First-principles data

| Formula | Space group | Functional | CIELAB lightness | CIE a* | Yellowness (b*) | CIELAB chroma C* |
|---|---|---|---|---|---|---|
| HfSnSe4 | C2/m | r²SCAN+rVV10 | 63 | -1 | 7 | 7 |
| Y5AlSi5 | Cmcm | r²SCAN | 75 | -2 | 2 | 3 |
| Mg3Au4Ga7 | C2/m | r²SCAN | 89 | 0.00 | 0.00 | 0.00 |
| Y2Zn3Sn3 | Pmmm | r²SCAN | 86 | 0.00 | 1 | 1 |
| Sr3MgIn2 | P4/mmm | r²SCAN | 83 | -1 | 4 | 4 |
| CuAg2Au2Zn | Pmc21 | r²SCAN | 91 | 1 | 17 | 17 |
| SrLaRh5As2 | P4/mmm | r²SCAN | 79 | 1 | 9 | 9 |
| AgAuZn | P-6m2 | r²SCAN | 92 | -2 | 6 | 6 |
| Ruddlesden-Popper Sr3Co2O7 | - | r²SCAN+U | 69 | 5 | 10 | 11 |
| La2MnZnN | P4/mmm | r²SCAN | 78 | 0.00 | 5 | 5 |
| SrCaLa2Se4 | P2/m | r²SCAN+rVV10 | 42 | 9 | 5 | 10 |
| MgNiGe3 | Cmmm | r²SCAN | 78 | 2 | 0.00 | 2 |